Computed values

[PBEsol] zinc-blende-type AlN alloyed with Zn and Ge at cation fractions of 8.33% and 8.33%, respectively, fully relaxed Al40Zn4Ge4N48 supercell, one special quasi-random structure (remark: not checked against measurements): cell length a = 4.397 Å
[rev-vdW-DF2] reaction Ir(CH2CHCHCH2)(Cp)* → Ir(CH2CHCHCH2)* + (Cp)* on Ir(111) precovered with 5.6 CO per nm², supercell area of 1.61 nm² (remark: this method missed its lab check on clean surfaces' barriers; any barrier to entering the layer is left out; the saddle is mainly another motion than the bond's breaking): transition-state energy relative to the gas-phase reactant = -0.11 eV
[PBEsol] OH-terminated amorphous InGaZnO4 (6.9 OH nm⁻²), band of the bend of OH bonded to Al (one mode per cell) at the reacting site after the step O-AlMe(OiPr)* + H2O → O-Al(OH)(OiPr)* + CH4 (earlier: AlMe2(OiPr) monomer binds at O-H and loses Me as CH4), 1.2 nm² surface cell (remark: not checked against measurements; one small patch, and a learned potential made the glass; the product may have lower forms): out-of-plane IR intensity per cell = 98 km/mol
[r2SCAN] Cu3Pd [Pm-3m], cleavage on the (100) plane, L12 structure, cut between atomic planes 1.84 Å apart, with Cu outermost on one side and Cu and Pd on the other (remark: not checked against measurements): relaxed cleavage energy (sum over both faces, 1×1 cell) = 3.47 J m-2, unrelaxed cleavage energy (total for both faces) = 3.53 J m-2, peak tensile stress in unrelaxed cleavage = 23.5 GPa, critical opening δ_c at peak cohesive stress = 0.6 Å, unrelaxed cleavage energy per broken bond = 0.37 eV
[r2SCAN+rVV10] uncovered (110) face of molybdenum, band of the bend of SiH bonded to three Mo (the lower in wavenumber of 2 such; one mode per cell) at the reacting site before the step Cl* + SiH3* → SiH3Cl (earlier: SiH3Cl dissociates at its bond to Cl), 1.1 nm² surface cell (remark: not checked against measurements): out-of-plane IR intensity per cell = 3.0 km/mol
[PBEsol] Ru(0001), with a quarter layer of O in hcp hollows (2×2), band of the antisymmetric N-C stretch of CH3 bonded to N (mixed with the rock of CH3 bonded to N; the higher in wavenumber of 2 such; 2 modes per cell) at the reacting site after the step Hf(NMe2)4 → Hf(NMe2)3* + NMe2*, 1.0 nm² cell (remark: not checked against measurements; the product may have lower forms): out-of-plane IR intensity per cell = 6.8 km/mol
[HSE06] monoclinic zirconia, Al_{Zr}–C_{O} center, charge 0, spin 1/2, on the O site with 3 Zr at a mean 2.09 Å, about C1 symmetry, nucleus: O with 3 Zr at 2.03 to 2.17 Å, 2.98 Å from the atom with the most spin (remark: this charge is never the stable one): p-orbital spin population in the atom's PAW sphere = 0.011 electrons
[r2SCAN] tantalum disilicide (TaSi2) [No. 180], freestanding 0.78-nm-thick (10-11)-oriented thin film, [11-2-3] transport at 300 K, 20-atomic-layer slab with two Si-terminated surfaces, each cleaved 0.67 Å above the underlying Si layer (remark: not checked against measurements): ballistic conductance per unit width at E − E_F = -0.2 eV = 1.60 G₀/nm, ballistic conductance per unit width at E − E_F = -0.1 eV = 1.57 G₀/nm, ballistic conductance per unit width at E − E_F = +0.1 eV = 2.36 G₀/nm, ballistic conductance per unit width at E − E_F = +0.2 eV = 3.46 G₀/nm
[HISS] wurtzite gallium nitride, B_{Ga}–Li_{Ga} center, spin magnetic moments of 1 and 0 μB in charge states +1 and 0, respectively, metastable in charge state 0 (remark: the same atoms are lower as another defect; such barriers missed their lab check, and real ones can be far lower): classical barrier to electron trapping by the defect in charge state +1, from configuration-coordinate curves = 0.28 eV, non-radiative electron-capture barrier by Marcus theory, starting from charge state +1 = 0.10 eV, Marcus hole-capture barrier, q = 0 = 0.12 eV
[rev-vdW-DF2] an adlayer of dmap on Al/Cu-terminated θ-CuAl2(101), 1.88 nm² cell, dmap: 1-dimethylamino-2-propoxide (remark: the surface itself rearranges; a forced packing, past saturation): Φ(θ = 4.8 nm⁻²) = 3.00 eV, average Bader charge per adsorbate at a coverage of 4.8 nm⁻² = -0.89 e
[r2SCAN-D4//ωB97X-D3(BJ)] gas-phase abstraction Ru(EtCp)(dmpd) + F → Ru(CH3C(CH2)CHC(CH2)CH2)(EtCp) + HF, dmpd: 2,4-dimethylpentadienyl (remark: the same calculation in ωB97M-V missed its lab check on transition metals' reaction enthalpies): Δ_rH(298 K) = -175.3 kJ mol⁻¹
[TASK] N_O near the Al2O3/Al0.25Ga0.75N(0001) interface, a-Al2O3/Al0.25Ga0.75N(000-1) N-face, interface 2, 4.5 Å into the a-Al2O3, site bonded to 3 Al (remark: one site in one model; the same calculation in HSE06 missed its lab check): (+1/0) charge transition level above the VBM of Al0.25Ga0.75N = 0.83 eV, (0/-1) charge transition level above the VBM of Al0.25Ga0.75N = 1.32 eV
[r2SCAN+rVV10] zincblende Al0.67Sc0.33N with 8.33% of the cations replaced by Ti and 8.33% of the anions by C, fully relaxed Al28Sc16Ti4C4N44 supercell, one special quasi-random structure (remark: not checked against measurements): cell length a = 4.564 Å
[PBEsol + dilute-defect thermodynamics with r2SCAN vibrations] pentatungsten trisilicide (W5Si3) [No. 140], W_{i}, most favourable hollow-site position identified, excluding dumbbell configurations (remark: not checked against measurements): log₁₀ of the thermal-equilibrium defect concentration per lattice site at 400 °C at exact stoichiometry = -41.3, log10 of the equilibrium defect site fraction (per lattice site) at 400 °C, 0.2 at.% Si excess = -43.5, log10 of the equilibrium defect site fraction (per lattice site) at 400 °C, 0.2 at.% W excess = -40.2
[HSE06 on r2SCAN geometries] amorphous 1:4:1 indium-gallium-zinc oxide, O atom (bonded to 1 In, 1 Ga and 1 Zn; 2.75 Å from the defect) at an O vacancy holding one H (charge -1; as H on metal; the missing O was bonded to 1 In, 1 Ga and 2 Zn; nearest metals Zn at 1.9 Å, Zn at 2.0 Å, Ga at 2.2 Å, In at 2.2 Å and Ga at 3.4 Å) (remark: such values missed their lab check; a learned potential made the glass; metals trap two of the electrons, and in HSE06 such forms are almost never as stable as charge +1; includes a lasting rearrangement of the glass): ¹⁷O C_Q = 4.59 MHz
[CCSD(T)//ωB97X-D3(BJ)] the gas-phase protolysis Sn(CH3)4 + N2H4 → Sn(NH2NH)(CH3)3 + CH4 (remark: the same calculation in ωB97M-V missed its lab check on activation energies; its basis overbinds saddles with such heavy atoms, so the barrier is probably too low): enthalpy of the singlet transition state relative to the separated reactants at 298 K = 165.3 kJ mol⁻¹